Formula	Symmetry	Case	Theory	Remark	ΔEf [eV]
PdZrMoSe6	Cm	neutral Se vacancy (site 5 of 6), 27-atom cell, from the pure elements	r2SCAN+rVV10	-	2.04
SrRuZnP	P4/nmm	neutral Ru monovacancy (VRu), 32-atom simulation cell, with respect to the elemental phases	PET-MAD-S 1.6 (machine-learned potential)	-	1.93
NbMnCoGa	F4̄3m	neutral Co monovacancy (VCo), 32-atom simulation cell, with respect to the elemental phases	r2SCAN	-	2.06
ordered In₀.₇₅Al₀.₂₅Sb	Pm	neutral In-on-Al antisite (InAl), 32-atom simulation cell, with respect to the elemental phases	HSE06	doubtful: it includes the strain energy of another functional's geometry	0.04
Zr₂WMoS₈	Pmm2	neutral S monovacancy (VS) (next to 1 W and 2 Zr), 24-atom simulation cell, with respect to the elemental phases	PET-MAD-S 1.6 (machine-learned potential)	doubtful: it includes the strain energy of another functional's geometry	2.79
CsPd₂F₅	C2/m	neutral He in an interstitial position (Heᵢ), 32-atom simulation cell, with respect to the elemental phases	r2SCAN+SOC	doubtful: it includes the strain energy of another functional's geometry	-0.32
TaW₃S₈	Imm2	neutral W monovacancy (VW) (site 1 of 2), 24-atom simulation cell, with respect to the elemental phases	BEEF-vdW	doubtful: it includes the strain energy of another functional's geometry	5.64
Na₅H₄F	R3̄m	neutral H self-interstitial (Hᵢ), 30-atom simulation cell, with respect to the elemental phases	PBEsol	-	1.80
Sn3PtS4Se4	P1	neutral Se vacancy (site 1 of 4), 24-atom cell, from the pure elements	r2SCAN+rVV10	doubtful: it includes the strain energy of another functional's geometry	1.70
TiNbGe	P-62m	neutral Ge vacancy (6-fold site), 27-atom cell, from the pure elements	PBEsol	-	2.41
HgGa₂Se₂Te₂	C2	neutral Ar in an interstitial position (Arᵢ), 35-atom simulation cell, with respect to the elemental phases	PBEsol	-	2.05
ScAuGa	P63/mmc	neutral Ga-on-Sc antisite, 36-atom cell, from the pure elements	r2SCAN+D3(BJ)-ATM	doubtful	2.44
LaYAuSi₃	Fmmm	neutral Y monovacancy (VY), 24-atom simulation cell, with respect to the elemental phases	r2SCAN+SOC	doubtful: it includes the strain energy of another functional's geometry	3.86
tetragonal GeS2	I-42d	neutral H interstitial, 30-atom cell, Ge-rich	PET-OMat-S (machine-learned potential)	-	0.45
LaRh₂B₂N	I4/mmm	neutral Rh monovacancy (VRh), 30-atom simulation cell, with respect to the elemental phases	PBEsol	-	3.06
Au12In3Bi	Amm2	neutral Au vacancy (site 3 of 7), 32-atom cell, from the pure elements	r2SCAN	-	0.12
V₁₂AuGa₃	Pmmm	neutral Au-on-Ga antisite (Au(Ga)) (site 1 of 2), 32-atom simulation cell, with respect to the elemental phases	r2SCAN+SOC	doubtful: it includes the strain energy of another functional's geometry	0.19
YScIn₂N₄	Cmmm	neutral O in an interstitial position (Oᵢ), 32-atom simulation cell, with respect to the elemental phases	MACE-MPA-0 (machine-learned potential)	-	0.24
Ta₅VCN₅	P3m1	neutral Ta monovacancy (v(Ta)) (site 4 of 5), 48-atom simulation cell, with respect to the elemental phases	r2SCAN	-	3.93
Ba₂CaPt₇B₂	C2/m	neutral B monovacancy (VB), 36-atom simulation cell, with respect to the elemental phases	HSE06	doubtful: it includes the strain energy of another functional's geometry	1.50
HfTi₂SiO₈	Imm2	neutral Si-on-Ti antisite (SiTi) (site 1 of 2), 48-atom simulation cell, with respect to the elemental phases	LDA	doubtful: it includes the strain energy of another functional's geometry	1.78
TaCu₂Zn₃	P4/mmm	neutral Zn-on-Ta antisite (ZnTa), 24-atom simulation cell, with respect to the elemental phases	TPSS	doubtful: it includes the strain energy of another functional's geometry	0.51
NbW₃Se₇Te	P3m1	neutral W monovacancy (VW) (site 2 of 3), 48-atom simulation cell, with respect to the elemental phases	rVV10	-	2.45
SrCo₄O₈	R3̄m	neutral Co self-interstitial (Coᵢ), 26-atom simulation cell, with respect to the elemental phases	BEEF-vdW	doubtful: it includes the strain energy of another functional's geometry	0.36